First-principles data

| compound | space group | functional | lowest zone-center optical phonon frequency (negative if imaginary) [cm-1] |
|---|---|---|---|
| BeHgGeS4 | #82 | SevenNet-0 (machine-learned potential) | 53.09 |
| SrCa3Ag6Ga2 | R3m | r2SCAN meta-GGA | 52.34 |